Calculated properties

* cubic SrNiSi [P2₁3]: GGA-PBEsol density of states within about 0.4 eV of the Fermi level 0.328 states/eV per atom, shear modulus (Hill average) 32.59 GPa, Young's modulus (Hill average) 85.54 GPa, elastic constant C11 111.6 GPa, elastic constant C12 58.24 GPa, elastic constant C44 37.27 GPa
* TaMoN [P4/nmm], Ag substituting for Ta, 1 in 8: r²SCAN+SOC density of states within about 0.4 eV of the Fermi level 0.301 states/eV per atom